With PBEsol, we obtain for tetragonal O4 Pa1 Y1 (space group I4₁/amd) ((001) biaxial strain, ε = +1.5%) a mean atomic volume of 12.9 Å³/atom.
With PBEsol, we obtain for a freestanding sheet of In1 Sb1 Se1 Te2 (remark: without LO-TO splitting) a highest Γ-point phonon frequency of 182 1/cm.